Computed values

r2SCAN run on amorphous ternary oxide containing gallium and zinc in a mole ratio of 5 to 1, O atom (neighbours Ga at 1.93 Å (which has 4 O), Ga at 1.94 Å (4 O), Ga at 2.13 Å (4 O), Ga at 2.16 Å (4 O); 1.75 Å from the defect) at an O vacancy (charge +1; the missing O was bonded to 2 Ga and 2 Zn; nearest metals Ga at 2.0 Å, Ga at 2.1 Å, Zn at 2.5 Å, Zn at 2.7 Å and Ga at 3.1 Å) (remark: not checked against measurements; a learned potential made the glass; this form is never the stable one in HSE06) finished: isotropic hyperfine interaction constant of the ¹⁷O nucleus = -235 MHz, ¹⁷O hyperfine principal value (smallest in magnitude) = -225 MHz, intermediate-magnitude ¹⁷O A-tensor principal component = -226 MHz, principal ¹⁷O HFCC (largest in magnitude) = -253 MHz
r2SCAN run on La2Rh2Cd in P4/mbm, r2SCAN structure finished: Sharvin conductance per unit area through the (001) plane = 0.371 ×10¹⁵ S/m², Sharvin conductance per unit area through the (100) plane = 0.289 ×10¹⁵ S/m², Sharvin conductance per unit area through the (110) plane = 0.274 ×10¹⁵ S/m², Sharvin conductance per unit area through the (101) plane = 0.355 ×10¹⁵ S/m², Sharvin conductance per unit area through the (111) plane = 0.344 ×10¹⁵ S/m²
r2SCAN run on an O vacancy with added 2 H near the interface of amorphous Al2O3 on amorphous InGaZnO4, 0.4 Å into the amorphous Al2O3 from interface 2 (remark: one site in one model; includes a wider rearrangement of the stack; an unsure charge correction; a lower structure may be missing; the passivant doesn't stay bonded at the defect; not checked against measurements) finished: Eb relative to 2 free H atoms (positive if bound), EF at the VBM of a-InGaZnO4 = 8.91 eV, Eb relative to 2 free H atoms (positive if bound), EF at midgap of a-InGaZnO4 = 7.40 eV, E_bind(2 H) referenced to free atoms, positive for binding, at EF = EC of a-InGaZnO4 = 5.89 eV
ωB97X-D3(BJ) run on gaseous GeF(OH)3, name: fluorotrihydroxygermane finished: Hirshfeld charge on Ge = 0.67 e, Hirshfeld charge on F = -0.25 e, charge on each hydroxyl ligand (Hirshfeld) = -0.14 e
r²SCAN+rVV10 run on amorphous Al2O3 with 7.2 OH per nm², reaction [C2H5O]* + MoO2Cl2 → Cl* + [C2H5O]MoO2Cl at a full inhibitor layer of ethanol (bound by EtOH + OH* → C2H5O* + H2O; 5.4 per nm²), less one molecule per cell,, 1.11 nm² cell (remark: one patch of a glass that a learned potential made; the slab has a lower form) finished: Bader charge on the reacting Al atom in the transition state = 2.58 e, Bader charge on the reacting O atom in the transition state = -1.13 e, Bader charge on the reacting Mo atom in the transition state = 2.56 e, Bader charge on the reacting Cl atom in the transition state = -0.75 e
scalar-relativistic ωB97M-V run on Ar + As system (two neutral atoms in free space), lowest electronic state found, relative to the separate atoms (remark: not checked against measurements) finished: interaction energy at a separation of 1.1 Å = 73.61 eV, interaction energy at a separation of 1.2 Å = 49.18 eV, interaction energy at a separation of 1.3 Å = 32.86 eV, interaction energy at a separation of 1.4 Å = 22.08 eV, interaction energy at a separation of 1.5 Å = 15.00 eV, interaction energy at a separation of 1.6 Å = 10.34 eV
PBE0-D3(BJ) on a saddle from the learned potential OrbMol-v2 run on RhCl(PF3) + H2 → RhH2Cl(PF3) (gas phase, oxidative addition) (remark: not checked against measurements; DFT didn't confirm this saddle) finished: electronic energy of the transition state for step 2 of 2 on the singlet pathway relative to the separated reactants = -95.2 kJ mol⁻¹
r²SCAN+rVV10 run on OH- and NH-terminated β-Si3N4(0001) (6.0 OH/nm², 6.0 NH/nm²), reaction O-H* + Hf(NO3)4 → O-Hf(NO3)3* + HNO3, 1.50 nm² cell (remark: this method missed its lab check on barriers; the slab has a lower form) finished: transition-state energy relative to the separated reactants = -0.78 eV
scalar-relativistic r²SCAN run on an isolated pair of neutral Si and Ti atoms, lowest electronic state found, spin-unrestricted finished: expectation value of S² at a separation of 1 Å = 2.07, expectation value of S² at a separation of 1.1 Å = 2.01, expectation value of S² at a separation of 1.2 Å = 2.01, expectation value of S² at a separation of 1.3 Å = 2.01, expectation value of S² at a separation of 1.4 Å = 2.01, expectation value of S² at a separation of 1.5 Å = 2.01
r2SCAN run on an O vacancy with added 2 H near the interface of amorphous Al2O3 on amorphous In3GaZn2O8, 5.2 Å into the amorphous Al2O3 from interface 1 (remark: one site in one model; not checked against measurements) finished: E_bind(2 H) referenced to free atoms, positive for binding, q = +1 for both initial and final states = 4.05 eV, E_bind(2 H) referenced to free atoms, positive for binding, q = 0 for both initial and final states = 5.73 eV
rev-vdW-DF2 run on SiIN(CH3)2 adsorbed on Si-terminated tetragonal MoSi2(112) (remark: some starts fell apart, so it may be short-lived) finished: net atoms-in-molecules (AIM) charge of the adsorbate = -0.37 e, Δφ on adsorption at 1.24 nm² per adsorbate = -0.60 eV, ω_max of the adsorbate (harmonic) = 3028 1/cm
PBEsol run on superlattice of alternating (110) layers of perovskite SrTiO3 and BaZrO3, 1 and 1 cation planes in turn, stress-free, space group Fmm2, pseudocubic axes a ≤ b (remark: not checked against measurements; omits the quantum motion that keeps real SrTiO3 non-polar) finished: mean polar off-centring of titanium along the a axis = 0.000 Å, mean Ti polar displacement ⟨ub⟩ = 0.000 Å, mean Ti polar displacement ⟨uc⟩ = 0.228 Å
r²SCAN with HSE06 band edges run on gallium mononitride (GaN), point defect Ru_i (remark: a lower state may be missing; a charge may not be stable) finished: most positive stable charge state = 3 e, lowest stable charge state = -1 e
scalar-relativistic CCSD(T) run on Be + N system (two neutral atoms in free space), lowest electronic state found, relative to the separate atoms (remark: not checked against measurements) finished: interaction energy at a separation of 0.25 Å = 471.4 eV, interaction energy at a separation of 0.3 Å = 312.7 eV, interaction energy at a separation of 0.35 Å = 215.8 eV, interaction energy at a separation of 0.4 Å = 154.7 eV, interaction energy at a separation of 0.45 Å = 114.8 eV, interaction energy at a separation of 0.5 Å = 87.83 eV
r²SCAN+rVV10 run on P21/c ZrO2 with 3.12% of the cations replaced by Ba, charge-balanced by O vacancies at 1.56% site concentration, clamped to the polar phase's (111) plane at +1% biaxial strain, in its own lowest orientation, one quasi-random Zr31BaO63 cell finished: mean BEC of Ba = 2.91 e, mean BEC of Zr = 5.31 e, mean BEC of O = -2.66 e
ωB97M-V//PBE0-D3(BJ) run on gas-phase reaction Zr(MeCp)2Me(OMe) + NH3 → Zr(MeCp)2Me(NH2) + MeOH (remark: not checked against measurements) finished: ΔH_298K for the reaction = 66.4 kJ mol⁻¹, free energy change ΔG for the reaction at 298 K, 1 bar = 64 kJ mol⁻¹, free energy change ΔG for the reaction at 500 K, 1 bar = 61 kJ mol⁻¹, free energy change ΔG for the reaction at 700 K, 1 bar = 56 kJ mol⁻¹